DFT results

Calculations on tetragonal LuScAl in P4mm with a learned potential, on a structure that the potential relaxed and DFT didn't yield a V_MLIP (MLIP-relaxed geometry, not DFT-relaxed) of 22.39 Å³ per atom, a formation energy from a machine-learning potential on its own relaxed structure without DFT relaxation of -0.295 eV atom⁻¹ and a machine-learned force field energy above the hull of competing phases (MLFF-optimised geometry, not optimised by DFT) of 47 meV/atom.

With r2SCAN+rVV10, we obtain for tetragonal BeHfTe in P4/nmm a cell volume per atom of 21 Å³ per atom.

Calculations on monoclinic Ti2BN in P21/m with r2SCAN meta-GGA yield an E_form of -1.4 eV atom⁻¹.

Calculations on monoclinic Cu6Au3Be2Zn4 in C2/m with r2SCAN meta-GGA yield a magnetic moment per atom of 0.0 μ_B/atom.

Calculations on trigonal TiNbMo (10-11) in P3m1 with DFT (PBEsol) yield a surface energy of 2.6 J/m^2.

Calculations on orthorhombic CsZnAmS3 in Cmcm with r2SCAN meta-GGA (remark: the magnetic order is undecided) yield a highest magnetic moment on any atom of 5.87 μB, a magnetisation μ_0M of 0.41 T and a magnetic energy difference ΔE = E_other − E_FM (lowest-energy other order) of 0.0 meV per magnetic atom.

Calculations on monoclinic NbReO6 in P21 with r2SCAN+rVV10 yield a volumetric mass density of 6.34 g/cm3, an E_compound − E_competing phases of 85 meV/atom and an atomization energy per atom of 6.11 eV atom⁻¹.

Calculations on trigonal Cs4Zr9N12 (0001) in P-3 with r2SCAN+rVV10 yield an E_vac − E_F of 1.9 eV.

Calculations on monoclinic Al5P3Te3 (110) in Cc with r2SCAN meta-GGA (remark: may be polar) yield a surface energy of 0.6 J/m^2.

Calculations on cubic Ni16Si7PoO32 in P-43m with B3LYP yield a highest magnetic moment on any atom of 1.70 μB, a magnetisation μ_0M of 0.00 T and a magnetic energy difference ΔE = E_other − E_FM (lowest-energy other order) of -2 meV per magnetic atom.

With r2SCAN+rVV10, we obtain for monoclinic Na4P2Se6 in P21/c a magnetic moment per atom of 0.0 μ_B/atom.

With r2SCAN meta-GGA, we obtain for tetragonal Hf2Ni (100) in I4/mcm (treated as non-magnetic) an E_vac − E_F of 3.8 eV.

With r2SCAN meta-GGA, we obtain for tetragonal CsSc4Ir12Zn2Sn2 in I4/mmm a cell volume per atom of 18 Å³ per atom.

With r2SCAN meta-GGA, we obtain for monoclinic CsBa2W2ReO12 in P2/c a volumetric mass density of 5.88 g/cm3, an E_compound − E_competing phases of 11 meV/atom and an atomization energy per atom of 6.05 eV atom⁻¹.

With r2SCAN+rVV10, against HSE06's band edges, we obtain for a Zn-for-In substitution in monoclinic InSeCl in P21/c a deepest defect level measured from the nearest band edge of 0.90 eV, a donor transition level below the conduction band minimum of 2.01 eV, an acceptor level above the VBM of 0.90 eV and a classical capture barrier of 0.61 eV.

With r2SCAN meta-GGA, we obtain for ZnSe2O5 in Pbcn a cell volume per atom of 13 Å³ per atom.

Calculations on tetragonal LiAlGeSe4 in I-4 with r2SCAN+rVV10 yield an E_form of -0.8 eV atom⁻¹.

With r2SCAN meta-GGA, we obtain for GdAcUO6 in P21/m a cell volume per atom of 14 Å³ per atom.

Calculations on trigonal Lu4Hf2C5 in P-3m1 with r2SCAN meta-GGA yield a magnetic moment per atom of 0.0 μ_B/atom.

With r2SCAN+U, we obtain for orthorhombic Ti5IrO12 in Cmmm a volumetric mass density of 5.47 g/cm3 and a density of states at the Fermi energy of 0.067 per eV per atom.

Calculations on tetragonal TiMnFe4Si2 in P4/mmm with r2SCAN meta-GGA yield a volumetric mass density of 7.23 g/cm3, an E_compound − E_competing phases of 65 meV/atom, an atomization energy per atom of 4.82 eV atom⁻¹ and a density of states at the Fermi energy of 0.55 per eV per atom.

Calculations on galena (PbS) in Fm-3m with HSE06 hybrid DFT yield a N_v*K* for holes (HSE06) of 3.6, a smallest eigenvalue of the HSE06 hole effective mass tensor of 0.10 m_e, a HSE06 hole effective mass along the heaviest direction of 0.10 m_e, a smallest HSE06 direct gap between the top two valence bands near the band edge of 2.05 eV, an assured hole Fermi surface complexity factor (HSE06) of 3.6 and an assured hole density-of-states effective mass (HSE06) of 0.24 m_e.

With HSEsol, we obtain for Cu2Ga2W3MoO16 in P1 a magnetic moment per atom of 0.0 μ_B/atom.

With r2SCAN meta-GGA, we obtain for tetragonal Nb3Cu2Tl2 (001) in P4/nmm a H adsorption energy (r2SCAN) of 0.89 eV.

Calculations on Zr3WRe5 in R-3m with r2SCAN meta-GGA yield a shear modulus of 63 GPa and an E of 174 GPa.

Calculations on orthorhombic PrPdGa2 (021) in Cmcm with r2SCAN meta-GGA yield a surface energy of 1.2 J/m^2.

With r2SCAN+rVV10, we obtain for CaSO4 in P6222 an E_form of -2.4 eV atom⁻¹. When CaSO4 (P6222) is measured, the formation enthalpy is -339.58 kcal/mol (β, soluble).

Calculations on hexagonal Ce3Co11B4 in P6/mmm with r2SCAN meta-GGA yield a volumetric mass density of 8.61 g/cm3, an E_compound − E_competing phases of 14 meV/atom, an atomization energy per atom of 5.20 eV atom⁻¹ and a density of states at the Fermi energy of 0.75 per eV per atom.

With RPBE, we obtain for the (111) surface of cubic Laves phase LaAl2 in Fd-3m a non-dissociative N2 adsorption energy with the RPBE functional of -0.50 eV.

Calculations on orthorhombic BaCa2Ru2O7 in Cmc21 with r2SCAN meta-GGA yield an E_form of -2.2 eV atom⁻¹.

With r2SCAN+U, we obtain for trigonal Cs3KW2O8 in P-3m1 a cell volume per atom of 22 Å³ per atom.

With rev-vdW-DF2, we obtain for SrSnF6 in P42/m an E_form of -3.2 eV atom⁻¹.